DFT results

- RuI3, Pt substituting for Ru in a sheet, 1 in 8: DFT-PBEsol lattice constant a 6.812 Å, height between the outermost atoms 3.021 Å, mean distance from the doped site to its 6 nearest neighbours 2.676 Å, change in area per atom 0.773 %
- CoMnTe$_2$ (space group P$\bar{4}$m2, No. 115): rVV10 (remark: doubtful) lattice constant a 3.864 Å, lattice constant c 6.317 Å, density 6.499 g/cm³, mean distance to the nearest neighbour 2.589 Å, mean spacing of the layers 6.317 Å
- CoLa$_2$MgC (space group P4/mmm, No. 123), B$_{\mathrm{C}}$ center, 1-in-6 replacement: DFT (r2SCAN) lattice constant a 5.486 Å, lattice constant c 3.682 Å, mean distance from the doped site to its 2 nearest neighbours 1.923 Å, change in volume per atom 1.089 %
- CuAg$_2$SbTe$_4$ (space group I$\bar{4}$2m, No. 121): DFT (r2SCAN) lattice constant a 6.228 Å, lattice constant c 12.92 Å
- AuCuIn2Te4 (space group I-4): DFT (r2SCAN) lattice constant a 6.330 Å, lattice constant c 12.69 Å
- α-PbO2-type SnO2 (space group Pbcn), Br substituting for O, 1 in 16: DFT (r2SCAN) lattice constant a 4.851 Å, lattice constant b 5.931 Å, lattice constant c 5.370 Å, mean distance from the doped site to its 3 nearest neighbours 2.517 Å, change in volume per atom 8.434 %
- SnZnPSb (space group Cc, No. 9), Si$_{\mathrm{P}}$ center, 25% Si doping: DFT (r2SCAN) lattice constant a 8.417 Å, lattice constant b 8.467 Å, lattice constant c 7.336 Å, mean distance from the doped site to its 4 nearest neighbours 2.492 Å, change in volume per atom 0.588 %
- Ru$_2$LaSiAs (space group I4mm, No. 107): DFT (r2SCAN) lattice constant a 4.221 Å, lattice constant c 10.22 Å, density 8.102 g/cm³, mean distance to the nearest neighbour 2.563 Å, shortest distance between two atoms 2.367 Å
- NiCaN (space group P4$_2$/mmc, No. 131), C$_{\mathrm{N}}$ center, 1-in-8 replacement: DFT (r2SCAN) lattice constant a 3.531 Å, lattice constant c 7.082 Å, mean distance from the doped site to its 2 nearest neighbours 1.749 Å, change in volume per atom 0.998 %
- ilmenite-type NbLiO$_3$, Si$_{\mathrm{O}}$ center, 1-in-24 replacement: hybrid DFT (HSE06) lattice constant a 5.330 Å, lattice constant c 15.30 Å, mean distance from the doped site to its 4 nearest neighbours 2.414 Å, change in volume per atom 6.974 %
- 1T-NbTe$_2$, Sn$_{\mathrm{Te}}$ center, 5.56% Sn doping: r²SCAN+D3(BJ) (remark: doubtful: the cells may differ in a second way, such as a distortion that only some of them made, so their differences needn't come from the stated change) lattice constant a 3.679 Å, lattice constant c 6.762 Å, mean distance from the doped site to its 3 nearest neighbours 2.941 Å, change in volume per atom -1.934 %
- WP$_2$ (space group C2/m, No. 12), vanadium incorporated on the W sublattice, 25% V doping: DFT (r2SCAN) lattice constant a 8.480 Å, lattice constant b 3.178 Å, lattice constant c 7.372 Å, mean distance from the doped site to its 11 nearest neighbours 2.648 Å, change in volume per atom -1.591 %